DFT results

| crystal | space group | case | theory | result |
|---|---|---|---|---|
| Ni2GeSi | Pmn21 | (100) slab, 8.5 Å film | PBE | work function φ 4.66 eV |
| NaLiS3 | Cmc21 | - | PBEsol | average distance between Li and its 8 nearest neighbours 2.844 angstrom |